* rhombohedral Sn3Bi2Sb6 [R3m, #160]: r²SCAN ρ 7.324 g/cm3, average nearest-neighbor distance ⟨dNN⟩ 3.011 Å, cell length a 4.412 Å, c 60.71 Å, mean radius of the first coordination shell around the antimony site 3.075 Å
* trigonal In4Ga2P5As [P3m1, #156]: GFN1-xTB (tight binding) (remark: without LO-TO splitting) maximum zone-center phonon frequency (no LO-TO splitting) 370 cm-1
* monoclinic Sn2CoAu4S7 [C2, #5]: WC (remark: not the ground state; doubtful: the result may owe much to the strain of another method's geometry) directionally averaged hole effective mass (harmonic mean) 4.904 m_e
* trigonal Cd2Ag2ScLaAs4 [P3m1, #156]: r²SCAN (remark: doubtful) electron effective mass m* 0.59 m_e
* trigonal Hg6S2SeTe3 [P3m1, #156]: Stillinger-Weber (force field) C44 15.58 GPa, isotropic Poisson ratio (VRH) 0.352, longitudinal wave speed cL in a polycrystal 2.965 km/s, isotropic aggregate VS 1.418 km/s, Debye temperature (elastic) 153.5 K
* tetragonal PtCo2Hf2 [P4/mbm, #127]: HSE06 volume per atom 15.8 A^3/atom
* TiCo3B2 [P6/mmm]: r²SCAN volume per atom 9.6 A^3/atom
* orthorhombic Sn3Ag3Y3SrBa2 [Imm2, #44], biaxial ε∥ = -1%, (100) plane: r²SCAN mean density of states in a window of roughly ±0.4 eV centred on EF 0.517 states/eV per atom, energy relative to the unstrained structure 1.317 meV/atom, average in-plane stress (σxx + σyy)/2 (tensile > 0) -0.702 GPa
* tetragonal WK4O5 [I4, #79], biaxial ε∥ = +2%, (110) plane: r²SCAN electron effective mass m* 0.73 m_e
* Rh4CoPtAl6 [P4/mmm]: AM05 (remark: doubtful: it includes the strain energy of another functional's geometry) formation energy from the elements -0.96 eV atom⁻¹
* L12 Al3Ti, uniaxially strained by -1% along [110]: LDA volume per atom 14.9 A^3/atom
* rhombohedral Ta3W2C5 [R-3m, #166]: TM (remark: doubtful: it includes the strain energy of another functional's geometry) formation energy from the elements -0.34 eV atom⁻¹
* monoclinic Al8Ni4CuCo [P2/m, #10]: MACE-MPA-0 (machine-learned potential) (remark: without LO-TO splitting) maximum zone-center phonon frequency (no LO-TO splitting) 351 cm-1
* orthorhombic AgYSrSe3 [Cmcm, #63]: LDA directionally averaged hole effective mass (harmonic mean) 0.394 m_e
* tetragonal Bi2Ba3N7 [I4/mmm, #139]: LDA mean density of states in a window of roughly ±0.4 eV centred on EF 1.074 states/eV per atom
* Ga2Al2N3As [Cm]: LDA mean density of states in a window of roughly ±0.2 eV centred on EF 0.076 states/eV per atom